Formula	Symmetry	System	measured	Theory	Result
AlGa<sub>3</sub>P<sub>2</sub>Sb<sub>2</sub>	C2, monoclinic	(100)-plane biaxial strain: -3%	-	DFT (r2SCAN)	cell length a 13.09 Å; b-axis lattice constant 5.631 Å; cell length c 5.629 Å; crystallographic density D<sub>x</sub> 4.801 g/cc; avg. NN distance r<sub>NN</sub> 2.422 Å; shortest Sb–neighbor distance in the first coordination shell 2.603 Å
Sc2ZrIn	P4/mmm	+1% biaxial strain in the (001) plane	-	DFT (r2SCAN)	cell length a 3.377 Å; cell length c 8.161 Å; crystallographic density D<sub>x</sub> 5.282 g/cc; avg. NN distance r<sub>NN</sub> 3.120 Å; shortest Sc–neighbor distance in the first coordination shell 3.099 Å; longest center-to-vertex distance in the Sc coordination polyhedron 3.377 Å
Ti<sub>2</sub>WMoS<sub>2</sub>Se<sub>6</sub>	Pmm2, orthorhombic	(010)-plane biaxial strain: -2%	-	r²SCAN+D3(BJ)	cell length a 3.256 Å; b-axis lattice constant 12.79 Å; cell length c 5.737 Å; crystallographic density D<sub>x</sub> 6.352 g/cc; avg. NN distance r<sub>NN</sub> 2.475 Å; shortest W–neighbor distance in the first coordination shell 2.516 Å
rocksalt CaO	-	-	a = 4.8 Å (cF8), density = 3.35 g/cm³ (halite, calculated from molar volume)	DFT (PBEsol)	cell length a 4.776 Å; crystallographic density D<sub>x</sub> 3.419 g/cc; avg. NN distance r<sub>NN</sub> 2.388 Å; mean nearest-neighbour (NN) distance of calcium for a coordination number of 6 2.388 Å
Ru<sub>2</sub>NiAl<sub>3</sub>	P-3m1, trigonal	(0001)-plane biaxial strain: +3%	-	DFT (r2SCAN)	cell length a 4.290 Å; cell length c 5.006 Å; crystallographic density D<sub>x</sub> 7.113 g/cc; avg. NN distance r<sub>NN</sub> 2.493 Å; shortest Ni–neighbor distance in the first coordination shell 2.503 Å; longest center-to-vertex distance in the Ni coordination polyhedron 2.622 Å
LaFBr<sub>2</sub>	P6<sub>3</sub>/mmc, hexagonal	+0.75% [11-20] uniaxial strain	-	HSE06+D3	cell length a 4.205 Å; avg. NN distance r<sub>NN</sub> 2.765 Å; shortest F–neighbor distance in the first coordination shell 2.422 Å; longest center-to-vertex distance in the F coordination polyhedron 2.440 Å
Ag<sub>2</sub>Ga<sub>2</sub>S<sub>3</sub>Te	C2, monoclinic	(010)-plane biaxial strain: +0.75%	-	hybrid DFT (HSE06)	cell length a 12.27 Å; b-axis lattice constant 5.780 Å; cell length c 6.092 Å; crystallographic density D<sub>x</sub> 5.019 g/cc; avg. NN distance r<sub>NN</sub> 2.409 Å; shortest Ag–neighbor distance in the first coordination shell 2.569 Å
BaMnAs	P4/nmm	-	-	rVV10	cell length a 3.979 Å; cell length c 10.25 Å; crystallographic density D<sub>x</sub> 5.466 g/cc; avg. NN distance r<sub>NN</sub> 2.728 Å
Zr<sub>6</sub>Al<sub>2</sub>P	P-62m, hexagonal	-	-	DFT (r2SCAN)	cell length a 7.588 Å; cell length c 3.694 Å; crystallographic density D<sub>x</sub> 5.700 g/cc; avg. NN distance r<sub>NN</sub> 2.818 Å
PbCd<sub>4</sub>Se<sub>5</sub>	Imm2, orthorhombic	-	-	hybrid DFT (HSE06)	cell length a 4.381 Å; b-axis lattice constant 22.65 Å; cell length c 6.236 Å; crystallographic density D<sub>x</sub> 5.644 g/cc; avg. NN distance r<sub>NN</sub> 2.687 Å; shortest Cd–neighbor distance in the first coordination shell 2.654 Å
Pb<sub>2</sub>SiGe<sub>3</sub>	Cm, monoclinic	6 GPa	-	DFT (r2SCAN)	cell length a 13.69 Å; b-axis lattice constant 4.143 Å; cell length c 5.919 Å; crystallographic density D<sub>x</sub> 7.220 g/cc; avg. NN distance r<sub>NN</sub> 2.439 Å; shortest Ge–neighbor distance in the first coordination shell 2.337 Å
Os<sub>3</sub>As<sub>2</sub>	P-3m1, trigonal	-	-	DFT (r2SCAN)	cell length a 4.014 Å; cell length c 5.553 Å; crystallographic density D<sub>x</sub> 15.44 g/cc; avg. NN distance r<sub>NN</sub> 2.446 Å; shortest As–neighbor distance in the first coordination shell 2.401 Å; longest center-to-vertex distance in the As coordination polyhedron 2.626 Å
YScIn<sub>2</sub>N<sub>4</sub>	P4/mmm, tetragonal	(001)-plane biaxial strain: +2.4%	-	DFT (r2SCAN)	cell length a 4.796 Å; cell length c 4.630 Å; crystallographic density D<sub>x</sub> 6.541 g/cc; avg. NN distance r<sub>NN</sub> 2.315 Å; shortest Y–neighbor distance in the first coordination shell 2.315 Å; longest center-to-vertex distance in the Y coordination polyhedron 2.398 Å
Hf3ZrTi2Au3Cu3	Cmm2	-	-	DFT (r2SCAN)	cell length a 4.714 Å; b-axis lattice constant 14.15 Å; cell length c 6.216 Å; crystallographic density D<sub>x</sub> 12.04 g/cc; avg. NN distance r<sub>NN</sub> 2.738 Å; shortest Hf–neighbor distance in the first coordination shell 2.744 Å
Na<sub>2</sub>Al<sub>2</sub>S<sub>3</sub>Te	C2, monoclinic	-	-	DFT (PBEsol)	cell length a 11.04 Å; b-axis lattice constant 6.377 Å; cell length c 6.628 Å; crystallographic density D<sub>x</sub> 2.734 g/cc; avg. NN distance r<sub>NN</sub> 2.424 Å; conventional unit cell angle β 122.6 deg
Ag<sub>3</sub>AuSe<sub>2</sub>	R32, rhombohedral	+2% [11-20] uniaxial strain	unstrained Ag3AuSe2 (fischesserite, I4132): density = 9.05 g/cm³ (calculated from X-ray cell)	DFT (r2SCAN)	cell length a 7.332 Å; cell length c 8.502 Å; crystallographic density D<sub>x</sub> 8.396 g/cc; avg. NN distance r<sub>NN</sub> 2.641 Å; shortest Au–neighbor distance in the first coordination shell 2.474 Å; longest center-to-vertex distance in the Au coordination polyhedron 2.474 Å